Computed values

* ordered TiNbSe₀.₇₅S₀.₂₅ (I4mm): r²SCAN+SOC (remark: doubtful: it includes the strain energy of another functional's geometry) energy of mixing from TiNbSe and TiNbS in the P4/nmm structure 2.335 meV/atom